formula, symmetry, case, theory, remark, result
MnFePtNi, "Pmmm, orthorhombic", "biaxial ε_∥ = +1.5%, (010) plane", PBEsol, not the ground state, magnetic moment per atom 1.39 μB per atom
ScB5P6, P-62m, -, LDA, -, mean atomic volume 14.8 Å³/atom
LiCuPbN₂, "P-4m2, tetragonal", pressurized to 12 GPa, LAK, doubtful, density of states within about 0.2 eV of the Fermi energy 0.076 states/eV per atom
Be₃ZnO₄, "Pm, monoclinic", -, PBEsol, without LO-TO splitting, ω_max(Γ) 872 cm⁻¹